{"compound": "Ta3InB", "space_group": "Pm-3m", "method": "WC", "density of states within about 0.2 eV of the Fermi level [states/eV per atom]": 1.053}
{"compound": "cubic TiAsH", "space_group": "F-43m, No. 216", "method": "DFT (PBEsol)", "density of states within about 0.2 eV of the Fermi level [states/eV per atom]": 0.704, "mean Fermi velocity [10⁵ m/s]": 2.350}
{"compound": "orthorhombic Mg₅Ti₃", "space_group": "Pmmm, No. 47", "system": "in the Ti₃In₅ lattice", "method": "DFT (r2SCAN)", "density of states within about 0.2 eV of the Fermi level [states/eV per atom]": 0.629, "spin polarisation near the Fermi level [%]": -1.66, "largest spin moment on one atom [μB]": 1.156}
{"compound": "tetragonal GaCuZn₄As", "space_group": "P4/mmm, No. 123", "method": "DFT (r2SCAN)", "density of states within about 0.2 eV of the Fermi level [states/eV per atom]": 0.331}
{"compound": "orthorhombic AgPdSrK", "space_group": "Amm2, No. 38", "method": "LDA+SOC", "density of states within about 0.2 eV of the Fermi level [states/eV per atom]": 0.327, "mean Fermi velocity [10⁵ m/s]": 3.843}
{"compound": "HfZrTa2Ge2", "space_group": "I4mm", "method": "hybrid DFT (HSE06)", "density of states within about 0.2 eV of the Fermi level [states/eV per atom]": 0.329, "shear modulus (Hill average) [GPa]": 80.59, "Young's modulus (Hill average) [GPa]": 208.1, "elastic constant C11 [GPa]": 221.9, "elastic constant C12 [GPa]": 173.3, "elastic constant C13 [GPa]": 92.52}
{"compound": "cubic AlCoRuMn", "space_group": "F-43m, No. 216", "method": "r²SCAN+SOC", "density of states within about 0.2 eV of the Fermi level [states/eV per atom]": 0.922, "largest spin moment on one atom [μB]": 2.918, "largest orbital moment on one atom, in size [μB]": 0.041}
{"compound": "hexagonal Ag₂Au₃Ba", "space_group": "P6/mmm, No. 191", "method": "vdW-DF2", "density of states within about 0.2 eV of the Fermi level [states/eV per atom]": 0.505}
{"compound": "tetragonal Au₂PtLa", "space_group": "I4/mmm, No. 139", "method": "DFT (PBEsol)", "density of states within about 0.2 eV of the Fermi level [states/eV per atom]": 0.414, "mean Fermi velocity [10⁵ m/s]": 5.068, "elastic constant C11 [GPa]": 137.9, "elastic constant C12 [GPa]": 124.3, "elastic constant C13 [GPa]": 110.7, "elastic constant C33 [GPa]": 156.1}
{"compound": "Li2Ga", "space_group": "Cmcm", "system": "+2% uniaxial strain along [010], other dimensions held", "method": "hybrid DFT (HSE06)", "density of states within about 0.2 eV of the Fermi level [states/eV per atom]": 0.199, "energy relative to the unstrained cell [meV/atom]": 1.065, "uniaxial stress, positive in tension [GPa]": 1.007}
{"compound": "rhombohedral Ge₂Si₂C", "space_group": "R3m, No. 160", "system": "ε_biax = +2.4% in the (0001) plane, all other strains zero", "method": "GFN1-xTB (tight binding)", "density of states within about 0.2 eV of the Fermi level [states/eV per atom]": 0.050, "energy relative to the unstrained cell [meV/atom]": 13.13, "mean in-plane stress, positive in tension [GPa]": 4.554}
{"compound": "MnCuGa", "space_group": "P63/mmc", "system": "+2.4% biaxial strain in the (11-20) plane", "method": "DFT (PBEsol)", "density of states within about 0.2 eV of the Fermi level [states/eV per atom]": 0.606, "spin polarisation near the Fermi level [%]": -34.68, "largest spin moment on one atom [μB]": 3.016, "energy relative to the unstrained cell [meV/atom]": 11.18, "mean in-plane stress, positive in tension [GPa]": 5.484}